First-principles data

Crystal & System & Theory & Remark & Result \\
\hline
near-interface N vacancy in Si2N2O/Si(001) & 0.2 Å into the Si from interface 1, at a site bonded to 3 Si, Fermi level at the VBM of Si, against N2 molecules & HISS & one site in one model; not checked against measurements & formation energy, charge state 0 4.17 eV; formation energy, charge state -1 5.24 eV \\
clean m-HfO2(001) & Cl atom (bonded to Cl, and to O and Hf of the surface) of intact adsorbed Cl2, coverage 0.95 per nm² & HSE06 ΔSCF on r²SCAN+rVV10 geometries & not checked against measurements; the surface is metastable, as it has a lower form; partly dissociated, with a bond stretched by over 18%; at best metastable, as a reacted form is lower; a bond of the surface opens; less sure, as electrons probably drifted into a level that the hole pulls down & Cl 2p3/2 core-level shift with respect to Cl bound to another Cl in gaseous Cl2 -1.06 eV \\